Calculated properties

orthorhombic Ti5VSn2O2 (space group Amm2, No. 38), at 6 GPa by PBEsol => volume 13.8 Å³/atom
rhombohedral Zr2Co3Ni (space group R-3m, No. 166), +1.5% biaxial strain in the (10-10) plane by HSE06 => volume 13.5 Å³/atom
orthorhombic ordered MgSn0.5Si0.5N2 (space group Aem2, No. 39) by PET-OMat-S (machine-learned potential) => volume 12.6 Å³/atom
orthorhombic Ta3Ru4Cu (space group Pmmm, No. 47), +2% uniaxial strain along [001] by MACE-MPA-0 (machine-learned potential) => volume 15.2 Å³/atom